DFT results

orthorhombic CuPbSeTe (space group Pmn2₁) | LDA | formation energy per atom -0.17 eV/atom
trigonal calcium dysprosium oxide Ca₂DyO₃ (space group P3̄m1) | MACE-MPA-0 (machine-learned potential) | formation energy per atom -3.02 eV/atom
rhombohedral In₃Al₄P₄As₃ (space group R3m) | r2SCAN+SOC (remark: doubtful: it includes the strain energy of another functional's geometry) | formation energy per atom -0.52 eV/atom
cubic magnesium gallium oxide MgGa₃O (space group Pm3̄m) | r2SCAN+rVV10 | formation energy per atom -0.14 eV/atom
hexagonal Mn₅Ni intermetallic (space group P6̄2m) | RPA@r2SCAN | formation energy per atom 0.00 eV/atom
hexagonal SrCo₂Al₉ intermetallic (space group P6/mmm) | MACE-MPA-0 (machine-learned potential) | formation energy per atom -0.40 eV/atom
orthorhombic zirconium ruthenium palladium silicide Zr₂Ru₃PdSi₃ (space group Amm2) | GGA-PBEsol | formation energy per atom -0.80 eV/atom
In3VSe4 (space group I-43m) | r²SCAN | formation energy per atom -0.54 eV/atom